Computed values

DFT-r2SCAN run on TlFeVS₃ [P2₁/m, #11] finished: occupied V 3d band center relative to the valence band maximum = -1.92 eV, electron occupation of the 3p subshell per sulfur atom = 4.7, occupied S 3p band center relative to the valence band maximum = -3.57 eV
r²SCAN+rVV10 run on TlMnScTe₃ [Cmcm, #63] finished: electron DOS mass mde = 4.9 m_0, Nc at 300 K = 2.7e+20 per cm³, ΔE to next CB (same spin) = 0.00 eV, effective mass (holes) = 0.64 m_0, hole DOS effective mass = 1.6 m_0, VB effective density of states at 300 K = 5.2e+19 per cm³